First-principles data

| crystal | symmetry | system | functional | remark | defect formation enthalpy ΔH_f [eV] |
|---|---|---|---|---|---|
| OsTlO3 | R-3 | neutral O vacancy, 40-site supercell, all Δμ = 0 relative to the elemental phases | rMS-RPBEl | doubtful: it includes the strain energy of another functional's geometry | 2.5 |
| Ti6GaSn2 | P31m | neutral Sn-on-Ti antisite (11-fold site), 27-site supercell, all Δμ = 0 relative to the elemental phases | DFT (PBEsol) | - | 1.5 |
| NbTi3O8 | Pmm2 | neutral Ti self-interstitial, 24-site supercell, all Δμ = 0 relative to the elemental phases | PET-MAD-S 1.6 (machine-learned potential) | - | 1.3 |
| Zr3WN6 | Cmc21 | neutral N vacancy (site 3 of 4), 40-site supercell, all Δμ = 0 relative to the elemental phases | MACE-MPA-0 (machine-learned potential) | - | 1.5 |
| Li2ScMnSe4 | P2/m | neutral Sc vacancy, 32-site supercell, all Δμ = 0 relative to the elemental phases | DFT (PBEsol) | - | 5.7 |
| In3Al3As4Sb2 | Cm | neutral Sb-on-In antisite (next to 3 As and 1 Sb), 36-site supercell, all Δμ = 0 relative to the elemental phases | r2SCAN meta-GGA | - | 1.9 |
| BaFeO6I | P312 | neutral Ba interstitial, 27-atom cell, from the pure elements | HSE06 hybrid DFT | not the ground state; doubtful: it includes the strain energy of another functional's geometry | -1.7 |
| CuGa2Te4 | I-42m | neutral H interstitial, 35-site supercell, all Δμ = 0 relative to the elemental phases | r2SCAN meta-GGA | - | 0.4 |
| La3Rh2AgIn3 | P31m | neutral La-on-In antisite, 27-site supercell, all Δμ = 0 relative to the elemental phases | HSE06 hybrid DFT | doubtful: it includes the strain energy of another functional's geometry | 0.8 |
| W3Ge | Pm-3n | neutral W vacancy, 32-atom cell, W-rich growth conditions | PET-OMat-S (machine-learned potential) | - | 1.3 |
| NbMoS2Se2 | P-1 | neutral Nb vacancy, 24-atom cell, from the pure elements | r²SCAN+rVV10 | - | 5.7 |
| Rb2LiAlH6 | P-3m1 | neutral O interstitial, 60-atom cell, from the pure elements | r²SCAN+rVV10 | - | -3.9 |